Formula; Case; Functional; Remark; Shortest distance from the molecule's Si to the surface's O [Å]; Shortest distance from the molecule's Cl to the surface's H [Å]; Elongation of the molecule's most stretched Si-Cl bond on adsorption [%]; Net Bader charge of the adsorbed molecule [e]
amorphous Al2O3 with 7.2 OH per nm²; SiH2Cl2 adsorbed, 1.11 nm² cell; r2SCAN+rVV10; "includes a surface proton's move; one patch of a glass that a learned potential made; the slab has a lower form"; 1.87; 2.15; 13; 0.02
amorphous Si2N2O with surface coverages of 1.7 nm⁻² for NH2, 3.4 nm⁻² for OH and 3.4 nm⁻² for NH; SiHCl3 adsorbed, lateral cell area: 1.18 nm²; r2SCAN+rVV10; "includes a surface proton's move; one patch of a glass that a learned potential made; the slab has a lower form"; 1.70; 2.01; 18; 0.02